DFT results

With DD-PBE0 on HSE06 geometries, we obtain for an Os atom occupying an In lattice site in bixbyite indium(III) oxide (charge +3, spin 1, on the In site with 6 O at a mean 2.19 Å, about C2 symmetry, nucleus: Os with 6 O at 1.85 to 2.08 Å, part of the defect and with the most spin) (remark: transition-metal guests' couplings missed their lab check; the orbital term is left out, and may be large; the isotropic part lacks core polarization) a dipolar hyperfine coupling constant T of ¹⁸⁹Os (A_∥ = A_iso + 2T) of 26.9 MHz.

Calculations on the SiH(SiH3)2-SiH3 + HO2⁻ reaction in water (Si–Si bond oxidation, silicon cluster model) (1 M etchant, +4 explicit H2O, multi-step oxidation) with LC-ωPBE-D3(BJ)/SMD//B3LYP-D4 (remark: this method missed its lab check) yield a relative Gibbs energy of the pre-reactive complex (25 °C, separated reactants as zero) of 32.4 kJ/mol, an activation free energy from the separated reactants to the first transition state (Si–O bond formation) at 25 °C of 39.4 kJ/mol, a Gibbs free energy of the intermediate (bond intact) relative to the separated reactants at 25 °C of 28.1 kJ/mol, a ΔG(25 °C) for separated reactants → TS2 (Si–Si and O–O cleavage with Si–O formation and H transfer) of 80.7 kJ/mol and a product-complex free energy at 25 °C, referenced to the free reactants of -468.8 kJ/mol.